DFT results

Task: estimate the DFT-LDA result for neutral V_Zn in α-potassium tetrabromozincate (28-atom cell).
Answer: calculated widest gap in the density of states around EF 2.145 eV and calculated E_gap (HOMO-LUMO) 0.995 eV

Task: estimate the HSE06 hybrid DFT result for silver orthophosphate (space group P-1, no. 2).
Answer: calculated widest gap in the density of states around EF 1.770 eV and calculated E_gap (HOMO-LUMO) 1.770 eV

Task: estimate the HSE06 hybrid DFT result for Lu2GeSiO7 (space group Cm, no. 8).
Answer: calculated widest gap in the density of states around EF 6.133 eV and calculated E_gap (HOMO-LUMO) 6.133 eV

Q: What does r2SCAN+rVV10 give for Tc_Re in ReCs3O4 (space group Imm2, no. 44) (1 in 4) (remark: doubtful)?
A: The calculated widest gap in the density of states around EF is 2.000 eV.

Task: estimate the HSE06 hybrid DFT result for P substituting for S in Y2S2Se (space group Immm) (1 in 14).
Answer: calculated widest gap in the density of states around EF 1.254 eV, calculated E_gap (HOMO-LUMO) 1.070 eV, total magnetic moment per cell 1 μ_B and maximum spin magnetic moment on a single atom 0.548 μ_B

Q: What does SOGGA give for Ca_Ba (8-fold site) in β-barium orthotitanate (1 in 8)?
A: The calculated widest gap in the density of states around EF is 3.989 eV and the calculated E_gap (HOMO-LUMO) is 3.989 eV.

Task: estimate the r2SCAN meta-GGA result for Ga_Sn in Sn2Tl2S3 (space group C2/c, no. 15) (1 in 8).
Answer: calculated widest gap in the density of states around EF 0.946 eV and calculated E_gap (HOMO-LUMO) 0.000 eV

Q: What does HISS+SOC give for Cu2HgSnTe4 (space group I-42m)?
A: The calculated widest gap in the density of states around EF is 0.536 eV and the calculated E_gap (HOMO-LUMO) is 0.536 eV.